DFT results

Formula	Space group	System	Functional	Calculated band gap [eV]
Sr₆Sb₃O₂(101) surface	No. 139	14.6 Å thick layer	HSE06	0.00
Pt₅PdZn₄(110) surface	No. 123	7.9 Å thick layer	r2SCAN	0.00
AgAl3	P4/nmm	(110) surface, 4.1 Å film	r2SCAN	0.00
CsGaBiH(112̄0) surface	No. 156	11.3 Å thick layer	HSE06	1.70
Ruddlesden–Popper Ba₃Zr₂O₇	-	-	r2SCANh	4.53
Ag₂GeS₂Se(100) surface	No. 36	11.8 Å thick layer	HSE12s	2.16
TiNiSi(101̄0) surface	No. 189	5.2 Å thick layer	HISS	0.00
YScIn₂N₄(110) surface	No. 99	7.0 Å thick layer	HSE06	1.55
NaO₃	No. 44	-	HISS	0.00
ScVO3	Pnma	-	r2SCAN	0.35
TiNbSb	No. 129	-	HSE06	0.00
ZrPdGe	Pnma	-	HISS+SOC	0.00
TaW2B6	R-3m	-	PBEsol	0.00
Mg₂Ag₃In(101̄0) surface	No. 164	12.2 Å thick layer	HSE06	0.00
ScNbPt2Sn2	Pmn21	(100) surface, 8.8 Å film	HSEsol	0.18
Y₂SiSe(112̄0) surface	No. 166	6.1 Å thick layer	HSE06	0.00
Y₄ZnGa₃(100) surface	No. 44	4.0 Å thick layer	BEEF-vdW	0.00
MgPd2	Pnma	(001) surface, 8.1 Å film	HSE06	0.00
NbAu₄	-	slab cut parallel to the (0001) plane, thickness ≈ 12 Å, indexed as {111} in the underlying cubic cell	HSEsol	0.00
Ni₆Co₃Cu₂Al	No. 71	-	r2SCAN	0.00
Ca2LaTaO6	C2/m	-	HISS	5.72
Ba₂AuP	-	slab cut parallel to the (110) plane, around 8 Å in thickness, indices relative to the ordered structure's axes	PBEsol	0.30
Ra₂Na₃AgSi₂S₈	No. 3	-	r2SCAN	2.84
DyCo₂Si₂	No. 139	-	HISS	0.00